Calculated properties

crystal; system; theory; remark; log10 of the uptake rate ratio of Si3N4 to SiO2 at 150 °C; log10 of the uptake rate ratio of Si3N4 to SiO2 at 250 °C; log10 of the uptake rate ratio of Si3N4 to SiO2 at 350 °C
amorphous Si3N4 bearing 4.3 NH2 and 4.3 NH nm⁻² compared with amorphous SiO2 bearing 4.1 OH nm⁻²; initial uptake of dicarbonyl(methylcyclopentadienyl)(nitrosyl)molybdenum with no inhibitor, 10 Pa precursor partial pressure; transition-state theory on ωB97M-V//r2SCAN+rVV10 (no better than guessing on published processes); "r2SCAN+rVV10 missed its lab check on sticking probabilities; first steps on ideal surfaces, not a film's selectivity; one patch of a glass that a learned potential made; the slab has a lower form; this approach missed its lab check on selectivity"; 3.7; 3.1; 2.6